Within LAK, SnGe3RuP4 in P1 (remark: doubtful: it includes the strain energy of another functional's geometry) is found to have a ΔE_mix vs. P1 Ge4RuP4 and P1 Sn4RuP4 of 40.81 meV per atom.